crystal, space group, system, method, remark, result
TaN, P-6m2, interstitial Na, DFT (r2SCAN), not checked against measurements; a structure wasn't relaxed in its final electronic state, heat of solution of Na from bulk sodium 11.03 eV
orthorhombic rhodium monosilicide, #62, titanium-on-rhodium substitution (Ti_Rh), optB86b-vdW on r²SCAN geometries, not checked against measurements, heat of solution of titanium (references: bulk Ti and bulk Rh) 0.94 eV
cubic rhodium aluminide, #221, lithium-on-rhodium substitution (Li_Rh), RPBE on r²SCAN geometries, not checked against measurements, heat of solution of lithium (references: bulk Li and bulk Rh) 1.61 eV
trigonal tantalum heminitride, #162, "chromium-on-tantalum substitution (Cr_Ta), chemical-potential range limited by precipitation of the pure elements or by vacancies forming spontaneously, without other compounds as competing phases", optB86b-vdW on r²SCAN geometries, not checked against measurements, dissolution energy of Cr from bulk Cr (Ta-rich) 1.45 eV; dissolution energy of Cr from bulk Cr (N-rich) -0.10 eV
hexagonal rhenium, #194, rhodium on a lattice site (Rh_Re), optB86b-vdW on r²SCAN geometries, not checked against measurements, heat of solution of Rh from bulk rhodium -0.49 eV
ZrB2, P6/mmm, "Cl trapped at a vacancy of Zr, Cl next to 4 B and 2 Zr, including the vacancy's formation, Cl taken from HCl with release of H2, removed Zr referred to the pure element", DFT (r2SCAN), not checked against measurements, dissolution energy neglecting zero-point vibrations 10.02 eV; solution energy E_sol including zero-point energy 10.03 eV
cubic cobalt disilicide, #225, "antimony-on-silicon substitution (Sb_Si), chemical-potential range limited by precipitation of the pure elements or by vacancies forming spontaneously, without other compounds as competing phases", RPBE on r²SCAN geometries, not checked against measurements, dissolution energy of Sb from bulk Sb (Co-rich) 1.05 eV; dissolution energy of Sb from bulk Sb (Si-rich) 1.67 eV
cubic gold dialuminide, #225, magnesium-on-aluminum substitution (Mg_Al), optB86b-vdW on r²SCAN geometries, not checked against measurements, heat of solution of magnesium (references: bulk Mg and bulk Al) -0.02 eV